With HSE12, we obtain for a (11-20)-oriented film of LaPd<sub>2</sub>Sb<sub>2</sub>Zr (about 9 Å thick (on the ordered crystal's own axes), with Gd for the outermost La) a largest spin moment on one atom of 7.242 μB.
With BEEF-vdW, we obtain for a Ni substitutional on Ir (site 1 of 2) in B<sub>4</sub>Ir<sub>4</sub>RhY<sub>2</sub> (Fmmm, #69) (1 in 12) (remark: doubtful: it includes the strain energy of another functional's geometry) a substitution energy of 0.80 eV.
With DFT-PBEsol, we obtain for Ni6InSn (P4/mmm) a density of states within about 0.4 eV of the Fermi level of 1.087 states/eV per atom, a spin polarisation near the Fermi level of -15.08 % and a largest spin moment on one atom of 0.156 μB.
Calculations on K2NiCl4 (I4/mmm) with DFT-HSE06 yield a volume of 26.3 Å³/atom.
Calculations on a Sb substitutional on Zr (site 2 of 2) in Mg<sub>2</sub>O<sub>8</sub>Zr<sub>3</sub> (C2/m, #12) (1 in 6) with vdW-DF2 (remark: doubtful: it includes the strain energy of another functional's geometry) yield a substitution energy of 7.72 eV.
Calculations on a (100) slab of AgAuSc (P4/nmm, #129) (8.8 Å film) with WC yield a density of states within about 0.2 eV of the Fermi level of 0.585 states/eV per atom.
Calculations on a (11-20) slab of AlBInP<sub>3</sub> (P3m1, #156) (5.6 Å film) with GW (G0W0@r2SCAN) yield a calculated band gap of 1.67 eV.
With HISS, we obtain for PtNiGe2 (P21/m) a density of states within about 0.4 eV of the Fermi level of 0.244 states/eV per atom.
With DFT-r2SCAN, we obtain for In3GaSe4 (Pm-3m) a volume of 24.1 Å³/atom.
With DFT-HSE06, we obtain for an Al substitutional on As (site 2 of 2) in As<sub>3</sub>GeLa<sub>6</sub>S<sub>2</sub> (P-1, #2) (1 in 9) a density of states within about 0.4 eV of the Fermi level of 0.262 states/eV per atom.
With DFT-HSE06, we obtain for a (100) slab of GePdPt (P4/nmm, #129) (9.6 Å film) a calculated band gap of 0.00 eV.
Calculations on a neutral vacancy on the Al sublattice (next to 2 As and 2 Sb) in ordered In<sub>0.5</sub>Al<sub>0.5</sub>As<sub>0.375</sub>Sb<sub>0.625</sub> (Fmm2, #42) (32-atom cell) with DFT (LDA) yield a calculated gap between filled and empty levels of 0.000 eV.